First-principles data

Formula	Space group	Case	Method	Remark	Electron affinity χ [eV]	experimental value
(110)-oriented AsGa3Sb2 surface	#36	8.3 Å thick	r2SCAN	-	3.73	-
CPbSiTe	-	2D form	PBE	doubtful	3.70	-
(100)-oriented Al4GaSb5 surface	#44	8.7 Å thick	r2SCAN	-	4.05	-
(110)-oriented CdMgS2 surface	#123	15.9 Å thick	PBE	-	4.48	-
(11-20)-oriented CdSe2Zn surface	#160	8.3 Å thick	LDA	-	4.44	-
SiO2 (silicon(IV) oxide)	#20	(110) slab, 13.0 Å thick	PBE	-	4.51	SiO2 (amorphous): electron affinity = 0.9 eV (300 K, approximate)
Janus PtSSe	-	2D form, 2L	optB88-vdW	doubtful	5.34	-
(11-20)-oriented AlAs3GaIn surface	#156	4.1 Å thick	revTPSS	-	3.61	-